Calculated properties

r2SCAN+rVV10//rev-vdW-DF2 gives the reaction SiH2Cl2* → SiHCl2* + H* on Si-terminated PtSi(011) (axes b < a < c) precovered with 17.7 Pt per nm² (1.58 nm² cell) (remark: the same calculation in rev-vdW-DF2 missed its lab check on clean surfaces' barriers; it binds differently on the clean surface) a change in transition-state energy from the clean surface, with both energies relative to the gas of -0.70 eV.
optB88-vdW//rev-vdW-DF2 predicts that atomic H adsorbed on Si-terminated CoSi2(111) precovered with 0.7 iPr-dad per nm² (1.49 nm² cell, iPr-dad: 1,4-diisopropyl-1,4-diazabutadiene) (remark: the same calculation in rev-vdW-DF2 missed its lab check on clean surfaces) has a formation energy referenced to gas-phase H$_{2}$ of -0.28 eV.
HSE06 ΔSCF on r2SCAN+rVV10 geometries gives an N atom (in C8H24N4Ta; bonded to 2 C and Ta; one of 2 alike) of reacted Ta(NMe2)5 (split into C8H24N4Ta (on Al and O) and C2H6N (on Al)) on bare (0001) surface of α-Al$_{2}$O$_{3}$ (coverage 0.73 per nm²) (remark: not checked against measurements; other products may be lower) a N 1s core-level shift vs. N bonded to 2 C and Ta in gas-phase Ta(NMe2)5, averaged over 5 such atoms of 0.98 eV.
r2SCAN predicts that Ga on Zr's site next to interstitial F in monoclinic ZrO2 in P21/c (charge 0, on the O site with 3 Zr at 2.05 to 2.16 Å, atom: F with 2 Zr at 2.15 to 2.19 Å, 7 O at 2.40 to 2.79 Å and 1 Ga at 2.52 Å, part of the defect) has a ground-state q$_{Bader}$(F) of -0.80 e.
r2SCAN predicts that amorphous InGaZnO$_{4}$ (quenching rate = 3 K/ps) with one O atom replaced by F (at an O site originally bonded to Ga at 1.90 Å, Zn at 1.92 Å, Zn at 2.01 Å, In at 2.30 Å, Fermi level at the conduction band minimum, against ½F2 and ½O2) (remark: a learned potential made the glass; not checked against measurements; one site in one model; includes a lasting rearrangement of the glass) has a formation energy in charge state +1 of -0.86 eV.
RPBE//rev-vdW-DF2 gives SiH2I adsorbed on Si-terminated tetragonal WSi2(112) precovered with 12.9 O per nm² (1.24 nm² cell) (remark: the same calculation in rev-vdW-DF2 missed its lab check on clean surfaces; the surface itself rearranges; may include a further rebuilding of the surface) an E$_{form}$ (ref. SiH$_{4}$(g), HI(g), H$_{2}$(g)) of -0.26 eV.
PBEsol on r2SCAN+rVV10 geometries gives I41/amd TiO$_{2}$ (anatase) as a freestanding (101) slab 6 cation layers thick (2×1 cell, bare, doped with 2 Gd for Ti and 1 O vacancy per 39 Å² cell, dopants in the outermost cation layer) (remark: the same calculation in r2SCAN+rVV10 missed its lab check) an E$_{seg}$ relative to the slab center (negative favors segregation) of -0.261 eV per Gd.
HSE06 predicts that a Li–Ga defect pair (Li$_{\mathrm{i}}$–Ga$_{\mathrm{As}}$) in zincblende gallium arsenide in F-43m (in its lowest form at each charge) (remark: the spin is unsure) has a change in charged-state formation energy at E$_{F}$ = VBM, q = +1, hydrostatic ΔV/V = -1.5% of 106 meV, a change in charged-state formation energy at E$_{F}$ = VBM, q = +1, hydrostatic ΔV/V = +1.5% of -108 meV, a formation energy shift for q = +1 at E$_{F}$ = E$_{V}$ under +2% in-plane biaxial strain on (001), energetically preferred orientation of -81 meV, a strain-induced shift in formation energy for the lowest-energy defect orientation, uniaxial stress along [110], -1% strain, q = +1, E$_{F}$ = E$_{VBM}$ of 44 meV and a strain-induced shift in formation energy for the lowest-energy defect orientation, uniaxial stress along [110], +1% strain, q = +1, E$_{F}$ = E$_{VBM}$ of -34 meV.
r2SCAN-D4/SMD//B3LYP-D4 gives OH⁻-mediated In–N bond scission in the InN model cluster InF$_{2}$(H$_{2}$O)-NHIn(OH)$_{2}$(H$_{2}$O) in water (3 further explicit waters, etchant at 1 mol/L, hydrolysis) (remark: this method missed its lab check; includes the metal's uptake of water; the metal may hold too few waters; forms with a further bridge, which can be much lower, were left out) a Gibbs energy change ΔG for forming the prereaction complex from the separated reactants at 25 °C of -82.2 kJ mol⁻¹, a Gibbs energy of activation Δ‡G from separated reactants (indium–nitrogen bond cleavage, T = 25 °C) of -23.7 kJ mol⁻¹ and a ΔG of the product complex vs. separated reactants (25 °C) of -99.4 kJ mol⁻¹.
harmonic transition-state theory on r2SCAN+rVV10//rev-vdW-DF2 predicts that the reaction HfH(NH2)CpCl2* → HfHCpCl2* + NH2* on Hf/N-terminated HfN(100) (remark: the same calculation in rev-vdW-DF2 missed its lab check on barriers) has a log10(k$_{f}$/s⁻¹) at 200 °C of 4.1, a log10(k$_{f}$/s⁻¹) at 300 °C of 5.6, a log10(k$_{f}$/s⁻¹) at 400 °C of 6.6 and a log10 k$_{b}$ (s⁻¹ per site, unit coverages) at 300 °C of 7.0.
r2SCAN-D4/SMD//B3LYP-D4 gives Si(SiH$_{3}$)$_{3}$-H + F⁻ (aqueous Si-H cleavage, Si cluster model) (4 further explicit waters, etchant at 1 mol/L, associative path) (remark: this method missed its lab check; the change with temperature is unreliable) a log10 of the Eyring rate constant per bond (s⁻¹) at 80 °C and 1 M etchant of -5.2.
harmonic transition-state theory on r2SCAN+rVV10//rev-vdW-DF2 gives the RuCl₂(CO)₃* + H* → RuCl(CO)₃* + HCl* step on the (110) surface of RuAl with mixed Al/Ru termination (remark: the same calculation in rev-vdW-DF2 missed its lab check on barriers; the barrier may be too low, as DFT didn't follow the whole path; the saddle is mainly another motion than the bond's breaking; the slab's lower magnetic state isn't used) a log10 k$_{fwd}$ (s⁻¹ per site, unit coverages) at 200 °C of -4.8, a log10 k$_{fwd}$ (s⁻¹ per site, unit coverages) at 300 °C of -1.4, a log10 k$_{fwd}$ (s⁻¹ per site, unit coverages) at 400 °C of 0.9 and a log10 k$_{b}$ (s⁻¹ per site, unit coverages) at 300 °C of 6.9.
r2SCAN+rVV10 + harmonic transition-state theory on rescaled rev-vdW-DF2 geometries and vibrations predicts that upward diffusion of subsurface fluorine at the Al/Rh-terminated (110) facet of RhAl (the most weakly bound atom of an adsorbed layer of 10.6 F atoms/nm² (8 per cell), with the others left on the surface, from its most stable site 2.15 to 4.3 Å deep to that on the surface) (remark: not checked against measurements; the layer reconstructs the surface, and other reconstructions may be lower; metastable, as a structure with a displaced host atom lies over 1 eV lower) has a decadic logarithm of the 200 °C rate coefficient in s⁻¹ of 11.1, a decadic logarithm of the 300 °C rate coefficient in s⁻¹ of 11.3 and a decadic logarithm of the 400 °C rate coefficient in s⁻¹ of 11.5.
HSE06 on r2SCAN geometries gives a Ga atom (bonded to 4 O at 1.81 to 1.90 Å) in amorphous In-Ga oxide (In:Ga = 1:2) (defect-free, quenched sample 3) (remark: such values missed their lab check; a learned potential made the glass) a ⁷¹Ga NMR quadrupolar coupling parameter C_Q of 22.0 MHz.
r2SCAN predicts that Hf-site Cu (Cu$_{\mathrm{Hf}}$) in hafnium silicate in I4$_{1}$/amd (net spin 3 μB at charge 0 and 2 μB at charge -1) (remark: the same atoms are lower as another defect; the spin is unsure; this method missed its lab check) has a (0/−1) charge transition level above the VBM of 0.36 eV and a (0/−1) charge transition level below the CBM of 5.63 eV.
CCSD(T) with measured sublimation enthalpies and rev-vdW-DF2's formation energy of the solid gives the reaction Ti(N(CH3)2)2Cl2(g) + 3/2 [AlI3]2(g) + 9/2 H2(g) → TiAl(s) + 2 AlCl(g) + HN(CH3)2(g) + CH3NCH2(g) + 9 HI(g) a change in enthalpy on reaction, ΔH, at 298 K of 14.78 eV.
G0W0@ωB97X-D3(BJ)//ωB97X-D3(BJ) gives gaseous GaH2(PH3) (name: dihydrido(phosphine)gallium) (remark: not checked against measurements) an ionisation energy of occupied level 1, counted from the highest, degenerate levels grouped of 6.7 eV, an ionisation energy of occupied level 2, counted from the highest, degenerate levels grouped of 10.3 eV, an ionisation energy of occupied level 3, counted from the highest, degenerate levels grouped of 10.7 eV, an ionisation energy of occupied level 4, counted from the highest, degenerate levels grouped of 11.0 eV, an ionisation energy of occupied level 5, counted from the highest, degenerate levels grouped of 11.2 eV and an ionisation energy of occupied level 6, counted from the highest, degenerate levels grouped of 14.6 eV.
RPBE//r2SCAN+rVV10 predicts that the reaction SiH2Cl* → SiH2* + Cl* (decomposition of an adsorbed fragment; the group's Cl moves to a surface Si atom that is three or more bonds from its site, and its Si atom bonds to a surface Si atom that is two bonds from its site) at the two atoms of one dimer (Si-SiH2Cl and Si-Cl) on otherwise clean Si(001)-2×1 with one Ge atom replacing the atom at the nearest equivalent top site not bonded to the site (2.36 nm² cell) (remark: not checked against measurements; a state with two lone dangling bonds may have a lower, spin-polarized form; the reference surface relaxed to a lower form) has an energy of the products relative to the reactants of -0.28 eV.
a mean-field microkinetic model on rev-vdW-DF2 (worse than guessing on published processes) gives thermal atomic layer deposition of Pt on Pt(111) using Pt(CH3)3Cp followed by O$_{2}$ (doses: 10 Pa for 2 s then 100 Pa for 10 s, with 5 s purges) (remark: this model missed its lab check; the precursor already loosens a ligand as it lands; the model has no sink for the precursor's carbon, so any that stays limits growth; no growth of Pt, with solid C favoured; that may be false, as this functional puts deposition too far uphill; not yet steady) a net growth per cycle (GPC) of Pt at 100 °C of 0.011 atoms/nm².
r2SCAN+rVV10 predicts that a single cobalt adatom on Al(111) whose surface layer is a quarter Ge (remark: not checked against measurements; the adatom is metastable, as it's lower once it enters or rearranges the surface; functionals disagree on its spin; the added element's arrangement is assumed) has a minimum activation energy for surface diffusion by hopping of 0.247 eV and an adatom–substrate atom exchange barrier of 0.039 eV.
HSE06 predicts that B-site Si (Si$_{\mathrm{B}}$) in h-boron nitride (at the measured lattice, charge 0, spin 1/2, about C3v symmetry, nucleus: B with 3 N at 1.44 to 1.45 Å, 4.4 Å from the atom with the most spin, mean of 3 alike) has a boron-11 quadrupole coupling constant (QCC) of 3.71 MHz, a nuclear quadrupole coupling asymmetry η of 0.01, a local spin population from Voronoi analysis of 0.001 electrons and a site-projected net spin of p character (PAW sphere) of 0.001 electrons.
DD-PBE0 on HSE06 geometries predicts that Al-site Ag (Ag$_{\mathrm{Al}}$) in wurtzite aluminum nitride in P6$_{3}$mc (charge +1, spin 3/2, about C3v symmetry, nucleus: N with 3 Al at 1.88 to 1.90 Å and 1 Ag at 2.12 Å, 2.12 Å from the atom with the most spin, mean of 3 alike) has an isotropic ¹⁴N hfcc of 5.53 MHz, a ¹⁴N dipolar HFCC A$_{dip}$ (A∥ = A$_{iso}$ + 2A_dip) of 7.63 MHz, a quadrupolar coupling constant C$_{Q}$ for nitrogen-14 of 4.36 MHz and a local spin population from Voronoi analysis of 0.521 electrons.
r2SCAN+rVV10 gives a single tungsten adatom on Cu(111) whose surface layer is a quarter Co (remark: not checked against measurements; the adatom is metastable, as it's lower once it enters or rearranges the surface; the added element's arrangement is assumed) a minimum activation energy for surface diffusion by hopping of 1.014 eV and an adatom–substrate atom exchange barrier of 1.042 eV.
ωB97M-V/SMD//B3LYP-D4 with no outer waters predicts that Pt(C$_{10}$H$_{12}$N$_{2}$O$_{8}$)²⁻ (aq) (square planar, singlet, ligand bound by 2 amine N and 2 carboxyl O; ligand, in any protonation state: ethylenediaminetetraacetate) has a Pt charge in Knizia's intrinsic atomic orbital scheme of 0.79 e and an intrinsic atomic orbital charge on the ethylenediaminetetraacetate ligand of -2.79 e.
HSE06 gives tetragonal P42/nmc HfO$_{2}$ with La substituting 12.5% of the cation sites and F substituting 6.25% of the anion sites (stress-free, one quasi-random Hf28La4O60F4 cell) (remark: not checked against measurements; the tetragonal cell is distorted, and is tetragonal only on average) a theoretical bandgap (counting any defect levels) of 5.9 eV.
HISS + transition-state theory with r2SCAN prefactors predicts that an O vacancy occupied by a single H atom in amorphous In-Ga-Zn-O (In:Ga:Zn = 4:1:1) (mean over sites) (remark: a learned potential made the glass; not checked against measurements; in r2SCAN it would probably ionise first at some sites) has a common logarithm of the jump frequency in s⁻¹, lowest-barrier step from H on a metal to a hydroxyl group, charge +1, 100 °C of -4.9 and a common logarithm of the jump frequency in s⁻¹, lowest-barrier step from H on a metal to a hydroxyl group, charge +1, 250 °C of 0.2.
HSE06 predicts that a vacancy–As defect pair (V$_{\mathrm{Ge}}$–As$_{\mathrm{Ge}}$) in rutile germanium dioxide (charge -2, spin 1/2, about C1 symmetry, nucleus: O with 3 Ge at 1.87 to 1.92 Å, 2.65 Å from the atom with the most spin) has an oxygen-17 hyperfine interaction tensor eigenvalue closest to zero of -0.31 MHz, a ¹⁷O principal hyperfine coupling constant (middle by magnitude) of -0.59 MHz, a largest-magnitude principal value of the ¹⁷O hyperfine tensor of -12.0 MHz and a core-polarization contribution to the ¹⁷O isotropic hyperfine coupling constant of 2.79 MHz.
PBEsol predicts that the band of the antisymmetric C-H stretch of CH3 bonded to N (the lower in wavenumber of 2 such; 3 modes per cell) at the reacting site after the step N-H* + Hf(NEtMe)4 → N-Hf(NEtMe)3* + HNEtMe on fully passivated Si(100)-2×1 with one NH$_{2}$ on each dimer atom along one side of the row and one H on each along the other (1.2 nm² cell) (remark: not checked against measurements; the product may have lower forms; rough, from few k-points) has an in-plane IR intensity per cell (x + y) of 130 km/mol.
harmonic transition-state theory on optB88-vdW//rev-vdW-DF2 predicts that the reaction H$_{2}$O* + I* → HI* + OH* on Sc/Si-terminated ScSi(010) (axes c < a < b) (remark: the same calculation in rev-vdW-DF2 missed its lab check on barriers) has a log10 k$_{fwd}$ (s⁻¹ per site, unit coverages) at 200 °C of 1.7, a log10 k$_{fwd}$ (s⁻¹ per site, unit coverages) at 300 °C of 3.4, a log10 k$_{fwd}$ (s⁻¹ per site, unit coverages) at 400 °C of 4.6 and a log10 k$_{b}$ (s⁻¹ per site, unit coverages) at 300 °C of 12.1.
HSE06 ΔSCF on r2SCAN geometries gives an O atom (neighbours Zn at 2.00 Å (which has 3 O), Zn at 2.04 Å (4 O), In at 2.12 Å (5 O), In at 2.17 Å (6 O); 2.07 Å from the defect) at an O vacancy holding one H (charge +1; as H on metal; the missing O was bonded to 3 In and 1 Zn; nearest metals In at 2.0 Å, In at 2.3 Å, Zn at 2.6 Å, In at 2.7 Å and In at 3.6 Å) in amorphous InZnO_x (In/Zn = 1/3) (remark: not checked against measurements; a learned potential made the glass; without the cell's charged background, about 0.2 eV higher per unit of positive charge) an O 1s XPS binding energy shift vs. the mean over O atoms in the defect-free film of 0.27 eV.
harmonic transition-state theory on RPBE//rev-vdW-DF2 predicts that the reaction Ru(C2H5)Cp(CO)2* → Ru(C2H5)(CO)2* + (Cp)* on Ru(10-15) precovered with 4.1 C2H5 per nm² (1.69 nm² cell) (remark: the barrier may be far too high, as the path may not begin at the reactant's lowest pose; the saddle has no imaginary mode on a rigid slab; any barrier to entering the layer is left out; DFT didn't follow the whole path; may be too fast, as any rise to the separated fragments isn't counted) has a log10 of the reactive sticking coefficient at 300 °C, neglecting site blocking by the layer of -27.9.
r2SCAN on HSE06 geometries predicts that a W–Mg defect pair (W$_{\mathrm{Hf}}$–Mg$_{\mathrm{Hf}}$) in m-hafnium oxide (charge -1, spin 1/2, about C1 symmetry, nucleus: Hf with 7 O at 2.04 to 2.24 Å, 3.48 Å from the atom with the most spin) (remark: hardly checked against measurements for such a metal; the isotropic part lacks core polarization) has a ¹⁷⁷Hf Fermi contact hyperfine interaction of 6.93 MHz and a ¹⁷⁷Hf anisotropic hyperfine parameter b (A∥ = a + 2b) of 0.21 MHz.